First-principles data

Crystal	System	Theory	Remark	Result
a-InGaZnO$_4$ (low density, 5.53 g/cc)	O atom (bonded to 1 In and 2 Ga at 1.85 to 2.26 Å), defect-free, quenched sample 6	r²SCAN	such values missed their lab check; a learned potential made the glass	C_Q (e²qQ/h) of ¹⁷O 5.63 MHz; quadrupolar asymmetry parameter η$_Q$ 0.38
amorphous-phase Ga$_2$O$_3$	O atom (bonded to 3 Ga; 2.64 Å from the defect) at an O vacancy holding one H (charge +1; as H on metal; the missing O was bonded to 3 Ga; nearest metals Ga at 1.7 Å, Ga at 2.5 Å, Ga at 2.6 Å, Ga at 3.6 Å and Ga at 3.6 Å)	r²SCAN	such values missed their lab check; a learned potential made the glass; includes a lasting rearrangement of the glass	C_Q (e²qQ/h) of ¹⁷O 6.34 MHz; quadrupolar asymmetry parameter η$_Q$ 0.18
a-InGaZnO (In:Ga:Zn = 2:2:1)	O atom (bonded to 1 In, 1 Ga and 2 Zn; to 1 Ga and 2 Zn without the defect; 3.06 Å from the defect) at interstitial H (charge +1; as a hydroxyl; nearest metals Zn at 2.3 Å, Zn at 2.5 Å, In at 2.7 Å, Ga at 2.9 Å and Ga at 3.0 Å)	r²SCAN	such values missed their lab check; a learned potential made the glass; includes a lasting rearrangement of the glass; the sign means little, as η is near 1	C_Q (e²qQ/h) of ¹⁷O 2.27 MHz; quadrupolar asymmetry parameter η$_Q$ 0.93
amorphous InZnO_x (In/Zn = 1/2)	O atom (bonded to 3 In and 1 Zn; 3.82 Å from the defect) at interstitial H (charge +1; as a hydroxyl; nearest metals Zn at 2.3 Å, Zn at 2.4 Å, In at 2.4 Å, Zn at 2.4 Å and In at 2.8 Å)	r²SCAN	such values missed their lab check; a learned potential made the glass	C_Q (e²qQ/h) of ¹⁷O 1.75 MHz; quadrupolar asymmetry parameter η$_Q$ 0.86
amorphous InGaO_x (In/Ga = 1/1)	O atom (bonded to 2 In and 1 Ga; 2.86 Å from the defect) at interstitial H (charge -1; as H on metal; nearest metals In at 1.7 Å, In at 2.0 Å, Ga at 3.2 Å, Ga at 3.5 Å and In at 3.5 Å)	LAK on r²SCAN geometries	such values missed their lab check; a learned potential made the glass; usually not the lowest form at this charge; includes a lasting rearrangement of the glass	C_Q (e²qQ/h) of ¹⁷O 4.45 MHz
a-InGaZnO (In:Ga:Zn = 1:2:1)	O atom (bonded to 2 Ga; to 1 In and 2 Ga without the defect; 2.70 Å from the defect) at an O vacancy (charge 0; the missing O was bonded to 1 In and 2 Ga; nearest metals In at 1.6 Å, Ga at 1.7 Å, Ga at 2.1 Å, Ga at 3.5 Å and Ga at 3.7 Å)	HSE06 on r²SCAN geometries	such values missed their lab check; a learned potential made the glass; the sign means little, as η is near 1	C_Q (e²qQ/h) of ¹⁷O -4.99 MHz
a-InGaZnO (In:Ga:Zn = 1:3:2)	O atom (bonded to 1 In and 3 Ga; to 3 Ga without the defect; 2.45 Å from the defect) at an O vacancy holding one H (charge -1; as H on metal; the missing O was bonded to 2 In and 1 Ga; nearest metals Ga at 1.8 Å, In at 1.8 Å, In at 2.0 Å, Ga at 3.2 Å and Ga at 3.2 Å)	r²SCAN	such values missed their lab check; a learned potential made the glass; it may ionize in a larger cell; metals trap two of the electrons, and in HSE06 such forms are almost never as stable as charge +1	C_Q (e²qQ/h) of ¹⁷O 3.63 MHz; quadrupolar asymmetry parameter η$_Q$ 0.49
a-InGaZnO (In:Ga:Zn = 5:1:6)	O atom (bonded to 3 In and 1 Ga; to 2 In and 1 Ga without the defect; 3.07 Å from the defect) at an O vacancy holding one H (charge +1; as H on metal; the missing O was bonded to 1 In, 1 Ga and 1 Zn; nearest metals Zn at 1.8 Å, Ga at 2.0 Å, In at 2.7 Å, Zn at 3.3 Å and Zn at 3.4 Å)	r²SCAN	such values missed their lab check; a learned potential made the glass	C_Q (e²qQ/h) of ¹⁷O -4.10 MHz; quadrupolar asymmetry parameter η$_Q$ 0.57
amorphous In-Ga oxide (In:Ga = 1:5)	O atom (bonded to 1 In and 2 Ga at 1.82 to 2.16 Å), defect-free, quenched sample 2	r²SCAN with semicore states	such values missed their lab check; a learned potential made the glass	C_Q (e²qQ/h) of ¹⁷O 6.06 MHz
amorphous In-Ga oxide (In:Ga = 3:1)	O atom (bonded to 4 In; 2.67 Å from the defect) at interstitial H (charge -1; as H on metal; nearest metals In at 1.9 Å, In at 2.0 Å, Ga at 2.8 Å, Ga at 3.2 Å and In at 3.4 Å)	LAK on r²SCAN geometries	such values missed their lab check; a learned potential made the glass; usually not the lowest form at this charge	C_Q (e²qQ/h) of ¹⁷O 2.26 MHz
amorphous Ga-Zn oxide (Ga:Zn = 5:1)	O atom (bonded to 3 Ga; 2.66 Å from the defect) at an O vacancy holding two H (charge 0; as two H on metals; the missing O was bonded to 2 Ga and 2 Zn; nearest metals Zn at 1.8 Å, Ga at 2.0 Å, Ga at 2.1 Å, Zn at 2.3 Å and Ga at 3.3 Å)	LAK on r²SCAN geometries	such values missed their lab check; a learned potential made the glass	C_Q (e²qQ/h) of ¹⁷O 5.15 MHz
amorphous InGaO_x (In/Ga = 2/1)	O atom (bonded to 1 In and 2 Ga at 1.84 to 2.10 Å), defect-free, quenched sample 1	HSE06 on r²SCAN geometries	such values missed their lab check; a learned potential made the glass	C_Q (e²qQ/h) of ¹⁷O 4.54 MHz